Calculated properties

Crystal; Case; Theory; Result
gaseous AlMe3(NCMe)⁺; doublet, cation of: (acetonitrile)trimethylaluminium; ωB97X-D3(BJ); "center-to-ligand d_min(Al–C) 1.931 Å; longest center-to-ligand Al–C distance 2.330 Å; Al–N separation 1.974 Å; smallest C–Al–C valence angle 100 degrees; ∠(C–Al–C)_max 137 degrees; smallest C–Al–N bond angle 97 degrees"
gaseous AlCpMe2; -; PBE0-D3(BJ); "smallest Al-C interatomic distance, central atom to ligand 1.966 Å; longest Al-C bond length, centre to ligand 2.357 Å; IAO charge on the central Al 1.17 e; Bader partial charge on the Al centre 2.33 e"
gaseous AlMe(CF3)⁻; singlet, anion of: methyl(trifluoromethyl)aluminium; ωB97X-D3(BJ); "center-to-ligand d_min(Al–C) 2.035 Å; longest center-to-ligand Al–C distance 2.149 Å; angle subtended at Al by two C atoms 92 degrees"
gaseous AlMe(CF3); name: methyl(trifluoromethyl)aluminium; ωB97X-D3(BJ); "center-to-ligand d_min(Al–C) 1.956 Å; longest center-to-ligand Al–C distance 2.052 Å; angle subtended at Al by two C atoms 112 degrees"
gaseous AlMePh⁻; singlet, anion of: methyl(phenyl)aluminium; ωB97X-D3(BJ); "center-to-ligand d_min(Al–C) 2.045 Å; longest center-to-ligand Al–C distance 2.074 Å; angle subtended at Al by two C atoms 98 degrees"
gaseous Al(tBu)3⁺; doublet, cation of: tris(tert-butyl)aluminium; ωB97X-D3(BJ); "center-to-ligand d_min(Al–C) 1.956 Å; longest center-to-ligand Al–C distance 2.245 Å; smallest C–Al–C valence angle 110 degrees; ∠(C–Al–C)_max 133 degrees"
gaseous Al(EtCp)Me; name: (ethylcyclopentadienyl)(methyl)aluminium; ωB97X-D3(BJ); "center-to-ligand d_min(Al–C) 1.996 Å; longest center-to-ligand Al–C distance 2.396 Å; C-Al-EtCp angle 130 degrees"
gaseous AlMe3(CO); name: carbonyltrimethylaluminium; ωB97X-D3(BJ); "center-to-ligand d_min(Al–C) 1.968 Å; longest center-to-ligand Al–C distance 2.298 Å; smallest C–Al–C valence angle 96 degrees; ∠(C–Al–C)_max 119 degrees"
gaseous AlMe2(hfac)⁺; doublet, cation of: (hexafluoroacetylacetonato)dimethylaluminium; ωB97X-D3(BJ); "center-to-ligand d_min(Al–C) 1.927 Å; longest center-to-ligand Al–C distance 2.212 Å; central atom–ligand distance d(Al–O) 1.788 Å; angle subtended at Al by two C atoms 101 degrees; smallest C–Al–O bond angle 104 degrees; widest angle at aluminum between Al–C and Al–O bonds 125 degrees"
gaseous Al(allyl)3⁻; doublet, rearranged, anion of: tris(allyl)aluminium; ωB97X-D3(BJ); shortest d(Al–C) 2.019 Å
gaseous AlMe2(dmp); name: (3-dimethylaminopropyl)dimethylaluminium; ωB97X-D3(BJ); "center-to-ligand d_min(Al–C) 1.979 Å; longest center-to-ligand Al–C distance 1.998 Å; Al–N separation 2.074 Å; smallest C–Al–C valence angle 115 degrees; ∠(C–Al–C)_max 121 degrees; smallest C–Al–N bond angle 89 degrees"
gaseous Al(allyl)2⁺; singlet, cation of: bis(allyl)aluminium; ωB97X-D3(BJ); "center-to-ligand d_min(Al–C) 1.936 Å; longest center-to-ligand Al–C distance 2.265 Å; allyl-Al-allyl angle 144 degrees"